First-principles data

| formula | space group | system | theory | remark | WF [eV] |
|---|---|---|---|---|---|
| rhombohedral Mg-V-Rh compound Mg3VRh4(10-10) | R-3m, #166 | 6.2 Å thick film | r2SCAN meta-GGA | - | 4.0 |
| orthorhombic zirconium platinum silicide Zr2PtSi2(100) | Immm, #71 | 3.8 Å thick film | GGA-PBEsol | - | 4.1 |
| Ni3Ge | I4/mmm | (100) surface, 3.6 Å film | GGA-PBEsol | - | 4.8 |
| orthorhombic tantalum titanium carbide Ta4TiC5(001) | Immm, #71 | 7.8 Å thick film | GGA-PBEsol | - | 4.1 |
| orthorhombic nickel bismuth sulfide Ni2BiS | Pmma, #51 | free-standing 2D crystal, 1-layer-thick film | vdW-DF2 | - | 4.5 |
| hexagonal vanadium aluminum nitride V2AlN(11-20) | P63/mmc, #194 | 7.1 Å thick film | HSEsol | - | 3.8 |
| tetragonal Ti-Fe compound Ti4Fe(110) | I4/m, #87 | 15.0 Å thick film | r2SCAN meta-GGA | - | 3.8 |
| orthorhombic titanium ruthenium arsenide Ti5Ru6As(001) | Immm, #71 | 6.4 Å thick film | r2SCAN+D3(BJ) | - | 4.7 |
| orthorhombic Y-Al compound YAl(001) | Cmcm, #63 | 6.6 Å thick film | DFT-LDA | - | 3.6 |
| monoclinic Ir-In compound Ir2In5(001) | C2/c, #15 | 7.6 Å thick film | HSE06 hybrid DFT | - | 4.2 |
| Mo-Pd compound Mo2Pd3 | - | (001) surface slab, ~10 Å slab cut parallel to the {100} planes of the cubic parent structure | DFT-LDA | - | 4.6 |
| yttrium iridium silicide Y2IrSi2 | - | (100) surface slab, ≈13-Å-thick layer with the outermost Y substituted by La, indices in the ordered crystal's lattice basis | HISS+SOC | - | 2.9 |
| orthorhombic Sc-Pd-Ga compound ScPdGa(001) | Pnma, #62 | 15.0 Å thick film | r2SCAN+SOC | - | 4.5 |
| Pd2NiAu | R-3m | (11-20) surface, 5.5 Å film | HSE12s | doubtful | 4.5 |
| rhombohedral hafnium zirconium nitride HfZr2N(11-20) | R-3m, #166 | 9.6 Å thick film | DFT-LDA | - | 3.3 |
| Ti-V-Mo compound Ti2VMo2 | - | (0001) surface slab, ~14 Å thick, indexed on the ordered crystal's axes | DFT-LDA | - | 3.8 |
| Co3Ni2O8 | C2/m | (100) surface, 8.9 Å film | r2SCAN+rVV10 | - | 5.7 |
| rhombohedral Sc-Hf-Pd compound Sc3HfPd4(11-20) | R-3m, #166 | 11.6 Å thick film | r2SCAN meta-GGA | - | 3.6 |
| monoclinic Ag-Cu-Au-Sn compound AgCu3Au4Sn4(010) | C2/m, #12 | 6.5 Å thick film | r2SCAN+D3(BJ)-ATM | doubtful: the k-mesh, or the interpolation on it, may be too coarse | 4.5 |
| Hf2ZrTaSi2 | Fmm2 | (110) surface, 4.5 Å film | r2SCAN meta-GGA | - | 3.8 |
| ordered W0.5Mo0.5 | - | (100) surface slab, ~8 Å thick, outermost Mo replaced by Ru | GGA-PBEsol | - | 4.3 |
| tetragonal Nb-Mo compound NbMo2(001) | I4/mmm, #139 | 9.5 Å thick film | r2SCAN+SOC | - | 3.8 |
| rhombohedral zirconium titanium vanadium nitride Zr2TiVN4(11-20) | R3m, #160 | 4.6 Å thick film | HSE06 hybrid DFT | - | 2.9 |
| TiPtCuAl | F-43m | (110) surface, 8.6 Å film | optB88-vdW | - | 4.5 |